Computed values

With DFT (r2SCAN), we obtain for Cs2HgZn2H6 (P-1) an avg. Bader charge (Cs) of 0.83 e, an avg. Bader charge (Hg) of -0.05 e, an avg. Bader charge (Zn) of 0.64 e and an avg. Bader charge (H) of -0.48 e.
Calculations on C22H27CoO6Ti (P1) with r2SCAN+rVV10 yield a V_zz(Ti) of -5.61 ×10²¹ V/m², a η_Q(Ti) of 0.17, a magnitude of C_Q(Ti) of 33.5 MHz, a frequency of the uppermost Ti NQR line of 7.16 MHz, a V_zz(Co) of 0.67 ×10²¹ V/m² and a η_Q(Co) of 0.18.
With DFT (r2SCAN), we obtain for V5W5Mo2 (C2/m) a lightness in the CIE L*a*b* color space of 80, a color coordinate a* of 1, a color parameter b* of 1 and a chroma in the CIE L*a*b* colour space of 1.
Calculations on Ti3Nb2In2 (C2/m) with DFT (r2SCAN) yield a bare plasma frequency ω_pl of 2.57 eV, a root-mean-square Fermi velocity of 2.90 ×10⁵ m/s, a figure of merit ρ_0λ of 23.1 ×10⁻¹⁶ Ω m², a minimum plasma frequency of 2.03 eV, an ω_p,max of 3.15 eV and a product of resistivity and electron mean free path along the most favourable axis of 16.2 ×10⁻¹⁶ Ω m².
Calculations on Pt2Cu2P (Ccc2) with DFT (r2SCAN) yield a mean interband ε″ (800–2500 nm) of 28.
With DFT (r2SCAN), we obtain for Cs2FeCuH6 (P-3m1) a volume of 15.8 Å³ per atom.
With DFT (r2SCAN), we obtain for CsCuO2 (Cmcm) a shear modulus of 13.0 GPa, a Young's modulus (Y) of 34.6 GPa, a ν of 0.34, a calculated density of 4.33 g/cc, an incompressibility K of 29.7 GPa and a universal elastic anisotropy (A_U) of 5.1.
Calculations on K2SnCl2F4 (I4/mmm) with r2SCAN shifted to the HSE06 gap yield an optical absorption edge at 1 μm⁻¹ (direct transitions only) of 6.39 eV, a calculated absorption onset relative to the band gap of 0.28 eV, an optical absorption edge at 10 μm⁻¹ (direct transitions only) of 7.03 eV, a 589 nm absorption coefficient due to k-conserving transitions of 0.00 per μm and an ideal solar cell efficiency for a 0.5 μm thick absorber with direct absorption only of 0.0 %.
Calculations on SrPuRuO6 (P-31c) with r2SCAN+U yield an avg. Bader charge (Sr) of 1.70 e, an avg. Bader charge (Pu) of 2.59 e, an avg. Bader charge (Ru) of 2.11 e and an avg. Bader charge (O) of -1.07 e.
With hybrid DFT (HSE06), we obtain for KCuPd2F8 (P-1) a calculated minimum vertical gap between the valence and conduction bands of 1.96 eV.
Calculations on Sr2LaOsO6 (P21/c) with DFT (r2SCAN) yield an energy above hull (E_hull) of 6 meV atom⁻¹, an energy of cohesion of 5.92 eV per atom, a calculated density of 6.74 g/cc and a SOC-corrected formation energy of -2.657 eV per atom.
With DFT (r2SCAN), we obtain for YMg2Pt2 (I4/mmm) a compression modulus of 99 GPa.